[HISS] corundum (Al2O3), Nb_{Al}, spin state with total moment 2 μB for defect charge 0 and 3 μB for defect charge -1 (remark: such values missed their lab check): vertical emission energy if radiative (electron capture at charge 0) = 1.46 eV, vertical photoionization energy (electron release from charge -1) = 3.76 eV, vertical emission energy if radiative (hole capture at charge -1) = 5.68 eV, vertical photoionization energy (hole release from charge 0) = 7.98 eV